Simulation summary

| Crystal | Symmetry | System | Functional | Remark | Result |
|---|---|---|---|---|---|
| La2Ni2In | P4/mbm | - | PBEsol | - | density of states within about 0.2 eV of the Fermi level 0.656 states/eV per atom |
| Fe4Ni | Fmmm | - | PBEsol | - | density of states within about 0.2 eV of the Fermi level 1.076 states/eV per atom; spin polarisation near the Fermi level 9.80 %; largest spin moment on one atom 2.325 μB |
| Nb3CN2 | Immm | - | PBE | - | density of states within about 0.2 eV of the Fermi level 0.409 states/eV per atom |
| CuZnSe2 | R3m | (11-20) slab, 7.8 Å slab | PBE+D3(BJ) | - | density of states within about 0.2 eV of the Fermi level 0.541 states/eV per atom |
| Ta6C2N | P312 | (11-20) slab, 5.4 Å slab | PBE | - | density of states within about 0.2 eV of the Fermi level 0.830 states/eV per atom |
| B4N2AsP | R3m | (11-20) slab, 4.5 Å slab | BLYP | - | density of states within about 0.2 eV of the Fermi level 0.146 states/eV per atom |
| CoFe | - | thin film exposing the (110) face, slab thickness of about 8 Å | PBE | - | density of states within about 0.2 eV of the Fermi level 0.662 states/eV per atom; spin polarisation near the Fermi level -53.54 %; largest spin moment on one atom 2.848 μB |
| Ta3Ge4Si2 | C2 | (001) slab, 13.4 Å slab | optB86b-vdW | - | density of states within about 0.2 eV of the Fermi level 0.631 states/eV per atom |
| rock-salt HfC | Fm-3m | (001) surface, 20.9 Å film | LDA | - | density of states within about 0.2 eV of the Fermi level 0.119 states/eV per atom |
| dhcp Au | - | (0001) slab, 7.2 Å slab | PBE | doubtful | density of states within about 0.2 eV of the Fermi level 0.318 states/eV per atom |
| Ti4CN3 | R-3m | (11-20) surface, 4.5 Å film | PBEsol | - | density of states within about 0.2 eV of the Fermi level 0.430 states/eV per atom |
| L11 PtCu | - | - | PBE | - | density of states within about 0.2 eV of the Fermi level 0.414 states/eV per atom; mean Fermi velocity 7.558 10⁵ m/s |